First-principles data

formula, system, method, remark, "O 1s core-level binding energy (CLBE, from the surface's pre-adsorption vacuum level, aligned to one measured peak) [eV]", O 1s BE shift from the substrate signal [eV]
α-cristobalite SiO2(101) with 4.9 single silanols per nm², "surface O atom (bonded to H, and to C of the adsorbate; accepting an H bond from O, donating an H bond to O; 0.8 Å above the adsorbate-free surface's top heavy atom) beside reacted C2F4 (turned into C2HF4O (with OH from the slab, on Si)), coverage 0.61 per nm²", PBEsol ΔSCF on r²SCAN+rVV10 geometries, "its lab check passed, but had no case like this; other products may be lower", 539.29, 1.35